Computed values

## ordered TiSi0.5Ge0.5 (Pmma), biaxial ε∥ = +1%, (010) plane
SCAN results
density of states within about 0.2 eV of the Fermi level: 0.418 states/eV per atom
energy relative to the unstrained cell: 2.245 meV/atom
mean in-plane stress, positive in tension: 1.893 GPa